Simulation summary

Within r2SCAN, an O atom (bonded to 4 In; 3.99 Å from the defect) at interstitial H (charge -1; as a hydroxyl; nearest metals In at 2.6 Å, In at 2.7 Å, In at 2.9 Å, In at 3.2 Å and In at 3.2 Å) in glassy In2O3 (remark: not checked against measurements; a learned potential made the glass; metals trap two of the electrons, and in HSE06 such forms are almost never as stable as charge +1; includes a lasting rearrangement of the glass; without the cell's charged background, about 0.2 eV higher per unit of positive charge; with the core hole its sign may differ) is found to have an O 1s BE shift (initial state only) vs. mean O BE of the defect-free film of 0.35 eV and an O 1s BE shift (initial state only, same atom, defective minus pristine) of 0.19 eV.
Within r2SCAN, an O atom (bonded to 2 In and 2 Ga; 3.68 Å from the defect) at an O vacancy (charge 0; the missing O was bonded to 4 In; nearest metals In at 1.7 Å, In at 2.2 Å, In at 2.4 Å, In at 2.8 Å and In at 3.3 Å) in a-InGaO (In:Ga = 3:1) (remark: not checked against measurements; a learned potential made the glass; it may ionize in a larger cell; with the core hole its sign may differ) is found to have an O 1s BE shift (initial state only) vs. mean O BE of the defect-free film of 0.78 eV and an O 1s BE shift (initial state only, same atom, defective minus pristine) of -0.14 eV.
An O atom (bonded to 3 Ga; to 4 Ga without the defect; 2.87 Å from the defect) at an O vacancy holding one H (charge +1; as H on metal; the missing O was bonded to 3 Ga and 1 Zn; nearest metals Ga at 1.7 Å, Ga at 2.1 Å, Ga at 2.3 Å, Zn at 2.8 Å and Ga at 3.5 Å) in a-GaZnO (Ga:Zn = 5:1) was studied in r2SCAN (remark: not checked against measurements; a learned potential made the glass; without the cell's charged background, about 0.2 eV higher per unit of positive charge; with the core hole its sign may differ), where its O 1s BE shift (initial state only) vs. mean O BE of the defect-free film equals -0.18 eV and its O 1s BE shift (initial state only, same atom, defective minus pristine) equals 0.04 eV.
Within r2SCAN, an O atom (bonded to 3 Ga; 2.96 Å from the defect) at interstitial H (charge +1; as a hydroxyl; nearest metals Ga at 2.4 Å, In at 2.7 Å, Ga at 3.0 Å, Zn at 3.1 Å and Ga at 3.4 Å) in amorphous phase of In-Ga-Zn-O with 1:4:1 cation stoichiometry (remark: not checked against measurements; a learned potential made the glass; without the cell's charged background, about 0.2 eV higher per unit of positive charge; with the core hole its sign may differ) is found to have an O 1s BE shift (initial state only) vs. mean O BE of the defect-free film of -0.17 eV and an O 1s BE shift (initial state only, same atom, defective minus pristine) of 0.15 eV.